Calculated properties

DFT-HSE06 run on Zn7MgSe8 in F-43m, cubic, copper replacing magnesium, chemically ordered alloy finished: nearest-neighbour Cu–Se distance, charge state 0 = 2.39 Å, off-centre displacement of the Cu atom at charge 0 = 0.03 Å, nearest-neighbour Cu–Se distance, charge state -1 = 2.41 Å, off-centre displacement of the Cu atom at charge -1 = 0.01 Å
DD-RSH-CAM run on rock salt PbSe in Fm-3m, cubic, copper replacing lead finished: nearest-neighbour Cu–Se distance, charge state -1 = 2.46 Å, off-centre displacement of the Cu atom at charge -1 = 1.23 Å